First-principles data

Within r2SCAN+rVV10, BiInSe3 (Pnma, no. 62) is found to have an elastic shear modulus of 15 GPa and an E of 41 GPa.
Zr3InS (Cmcm) was studied in DFT-r2SCAN, where its elastic shear modulus equals 51 GPa and its E equals 134 GPa.
Within r2SCAN+U, Ca3Co2Ge3O12 (Ia-3d, no. 230) is found to have an elastic shear modulus of 67 GPa and an E of 174 GPa.
Within r2SCAN+rVV10, RhCd7Zn8Sn16Sb32 (P-4) is found to have an elastic shear modulus of 18 GPa and an E of 47 GPa.